bond scission in a free AlCl3(AsH3) molecule to form AlCl3 and AsH3 was studied in PBE0-D3(BJ)//ωB97X-D3(BJ) (remark: not checked against measurements), where its bond dissociation energy at 0 K equals 0.71 eV.
Bi incorporated on the Ta sublattice (Bi_{Ta}) in B-tantalum pentoxide was studied in DFT-HSE06, where its lowest stable charge equals -2 e.
Al on Ga's site with added H near the interface of amorphous SiO2 on amorphous InGaZnO4 (model 2) (6.4 Å into the amorphous InGaZnO4 from interface 1) was studied in DFT-HSE06 (remark: one site in one model; shallow levels aren't counted), where its stable charge across the gap of amorphous InGaZnO4 equals 1 e.
Within LAK on r2SCAN geometries, an In atom (neighbours O at 2.09, 2.10, 2.11, 2.16 and 2.22 Å; nearest metal Zn at 2.98 Å; 4.83 Å from the defect) at an O vacancy (charge +1; the missing O was bonded to 1 Ga and 2 Zn; nearest metals Ga at 1.8 Å, Zn at 2.0 Å, Zn at 2.3 Å, Zn at 3.1 Å and Zn at 3.1 Å) in amorphous phase of In-Ga-Zn-O with 1:1:4 cation stoichiometry (remark: not checked against measurements; a learned potential made the glass; the isotropic part lacks core polarization; this form is never the stable one in HSE06) is found to have an isotropic ¹¹⁵In hyperfine coupling of 90.0 MHz, a principal ¹¹⁵In hyperfine value (smallest in size) of 87.0 MHz, a principal ¹¹⁵In hyperfine value (middle in size) of 88.0 MHz and a principal ¹¹⁵In hyperfine value (largest in size) of 96.0 MHz.
The reaction [C2H3O2]* + HfCpCl3 → Cl* + [C2H3O2]Hf(C5H5)Cl2 (HfCpCl3 = trichloro(cyclopentadienyl)hafnium) at a full inhibitor layer of acetic acid (bound by AcOH + NH2* → C2H3O2* + NH3; 4.3 per nm²) on amorphous Si3N4, surface groups: 4.3 NH2/nm² + 4.3 NH/nm² (1.16 nm² supercell, gas pressure 10 Pa) was studied in transition-state theory on ωB97M-V//r2SCAN+rVV10 (remark: not checked against measurements; from a constrained structure, not a true saddle; its edge-sharing tetrahedra may be unusually reactive; one patch of a glass that a learned potential made; the slab has a lower form; the true top may be higher; with estimated vibrations), where its log10 of the net rate per site in s⁻¹, ignoring competing reactions (150 °C) equals -6.8, its log10 of the net rate per site in s⁻¹, ignoring competing reactions (250 °C) equals -6.2 and its log10 of the net rate per site in s⁻¹, ignoring competing reactions (350 °C) equals -5.8.
Within LAK on r2SCAN geometries, a Ga atom (neighbours O at 1.88, 1.91, 1.95, 1.99 and 2.17 Å; nearest metal Zn at 3.07 Å; 4.42 Å from the defect) at an O vacancy (charge +1; the missing O was bonded to 3 In and 1 Ga; nearest metals In at 2.1 Å, In at 2.2 Å, In at 2.3 Å, Ga at 2.3 Å and Ga at 3.3 Å) in amorphous InGaZnO4 (remark: not checked against measurements; a learned potential made the glass; it may ionize in a larger cell; the isotropic part lacks core polarization; this form is never the stable one in HSE06) is found to have an isotropic ⁶⁹Ga hyperfine coupling of 88.0 MHz, a principal ⁶⁹Ga hyperfine value (smallest in size) of 85.0 MHz, a principal ⁶⁹Ga hyperfine value (middle in size) of 86.0 MHz and a principal ⁶⁹Ga hyperfine value (largest in size) of 94.0 MHz.
A Zr-site vacancy (V_{Zr}) in zircon-type ZrSiO4 (charge +1, spin 1/2, about C1 symmetry, nucleus: O with 2 O at 1.42 to 1.43 Å, part of the defect, 2.97 Å from the atom with the most spin) was studied in DD-PBE0 on HSE06 geometries (remark: the state is in doubt), where its isotropic ¹⁷O hyperfine coupling a equals 0.35 MHz, its axial ¹⁷O hyperfine coupling b (A∥ = a + 2b) equals -0.35 MHz, its quadrupole coupling eQVzz/h of ¹⁷O equals 25.5 MHz and its net spin on the atom (in its Voronoi cell) equals 0.000 electrons.
Within transition-state theory on r2SCAN+rVV10, the reaction [C2H2N3]* + HfCp(NMe2)3 → NMe2* + [C2H2N3]Hf(C5H5)(NMe2)2 (HfCp(NMe2)3 = (cyclopentadienyl)tris(dimethylamido)hafnium) at a full inhibitor layer of 1,2,4-triazole (bound by triazole + OH* → C2H2N3* + H2O; 3.4 per nm²), less one molecule per cell, on a-SiO2 slab with 4.1 surface OH per nm² (1.45 nm² supercell, gas pressure 10 Pa) (remark: not checked against measurements; a higher saddle may lie on the way; an unconfirmed saddle; one patch of a glass that a learned potential made; the slab has a lower form; with estimated vibrations) is found to have a log10 of the prefactor of the reaction from the adsorbed state in s⁻¹ (250 °C) of 11.3 and a log10 of the rate constant of the reaction from the adsorbed state in s⁻¹ (250 °C) of 5.1.